Calculated properties

amorphous Ti52Nb24Ge15Ta9 oxide | r²SCAN+rVV10 (remark: a learned potential made the glass) | density: 4.596 g/cm³ | Young's modulus: 98.4 GPa | mean coordination of the cations: 5.46 | mean bond length: 1.933 Å | formation energy: -2.91 eV/atom
amorphous Sn36In32Zn32 oxide | r²SCAN+rVV10 (remark: a learned potential made the glass) | density: 6.479 g/cm³ | Young's modulus: 110 GPa | mean coordination of the cations: 5.33 | mean bond length: 2.081 Å | formation energy: -1.72 eV/atom